{"compound": "1,3-dimethylimidazol-2-ylidene adsorbed on amorphous SiO2 with 4.1 OH per nm²", "system": "coverage 0.69 per nm², reacted: C5H9N2 (with H from the surface, unbound)", "method": "rev-vdW-DF2//r²SCAN+rVV10", "remark": "the same calculation in r2SCAN+rVV10 missed its lab check; one small patch, and a learned potential made the glass; the surface is metastable, as it has a lower form; other products may be lower", "reactive adsorption energy from the gas (negative if exothermic) [eV]": -2.23}
{"compound": "GaEt3 adsorbed on Si0.5Ge0.5(100)-(2×1), with one Cl on each dimer atom", "system": "coverage 0.82 per nm², reacted: split into GaC4H10Cl (with Cl from the surface, on Cl) and C2H5 (on Ge), 1 Ga-C bond opened", "method": "ωB97M-V//r²SCAN+rVV10", "remark": "not checked against measurements; one random arrangement of the alloy; other products may be lower", "reactive adsorption energy from the gas (negative if exothermic) [eV]": -1.76}